Computed values

At the GFN1-xTB (tight binding) level, 3R-NbSe2 (R3m) (+1% biaxial strain in the (0001) plane) (remark: doubtful: it relaxed to a cell whose proportions differ from the given one's by over 8%) shows a density of states within about 0.2 eV of the Fermi level of 1.538 states/eV per atom, a mean Fermi velocity of 1.150 10⁵ m/s, an energy relative to the unstrained cell of 1.483 meV/atom and a mean in-plane stress, positive in tension of 1.039 GPa. At the GGA-PBEsol level, PbZn₄Se₃Te₂ (R3m, rhombohedral) (remark: without LO-TO splitting) shows a highest zone-center phonon frequency of 220 cm-1. According to r²SCAN, Sc7InN8 (Cmmm) has a volume of 11.5 Å³/atom. At the DFT-LDA level, Pd₂CuGa (P4/mmm, tetragonal) shows a computed band gap of 0.00 eV.